DFT results

| compound | space group | case | theory | remark | result |
|---|---|---|---|---|---|
| SnVF8 | Imm2 | - | r2SCAN+rVV10 | - | E_f -2.85 eV/atom |
| BaCr2O4 | P21/m | - | r2SCAN | - | max. atomic moment 2.38 Bohr magnetons; magnetization 0.00 T; ferromagnetic stabilization energy relative to the lowest competing magnetic order -35 meV per magnetic atom |
| SrMn3O4 | I-42m | - | r2SCAN | - | E_f -2.12 eV/atom |
| elpasolite-type K2LiFeF6 | Fm-3m | - | HSE06 | - | HSE06 band gap reduction on ferromagnetic spin alignment 0.15 eV; FM-state bandgap (HSE06) 5.12 eV |
| KHI2 | I4/mcm | - | r2SCAN+rVV10 | - | bulk modulus B 13 GPa |
| LiCoGe2O6 | P1 | - | r2SCAN+U | - | volume per atom 10.9 Å³ per atom |
| SbSF | Cmc21 | - | r2SCAN+D4 | - | computed energy gap 1.69 eV |
| Tl2MnCl6 | I-4 | - | r2SCAN+U | - | max. atomic moment 4.43 Bohr magnetons; magnetization 0.00 T; ferromagnetic stabilization energy relative to the lowest competing magnetic order -28 meV per magnetic atom |
| KTiF4 | P4/mmm | element: Ti | PBEsol+U+V | - | mean linear-response U 5.19 eV; average metal–ligand intersite Hubbard V from linear response 1.65 eV; d character of the VBM (PBEsol+U+V) 78 % |
| Ba2NiIrO6 | C2/m | - | r2SCAN+U | - | E_f -2.00 eV/atom |
| Pb2BrClF2 | P4mm | - | r2SCAN | - | magnetic moment 0.00 Bohr magnetons per atom |
| NaTl2CeF6 | Fm-3m | - | r2SCAN+U | the magnetic order is undecided | max. atomic moment 0.92 Bohr magnetons; magnetization 0.06 T; ferromagnetic stabilization energy relative to the lowest competing magnetic order 0.0 meV per magnetic atom |
| Co2Al3V5O20 | Cmcm | - | r2SCANh | - | volume per atom 10.6 Å³ per atom |
| TlAg3Te2 | C2/m | - | r2SCAN+rVV10 | - | E_f -0.16 eV/atom |
| BaPbO2 | Cc | - | rev-vdW-DF2 | - | calculated density 7.77 g/cm^3; energy above the convex hull of competing phases -20 meV per atom |
| Na5ScO2F4 | P-3m1 | - | r2SCAN | - | E_f -3.00 eV/atom |